Computed values

Within r²SCAN, Ga4P3N (P-43m, #215) is found to have a ΔE_mix vs. F-43m GaN and F-43m GaP of 168.7 meV/atom.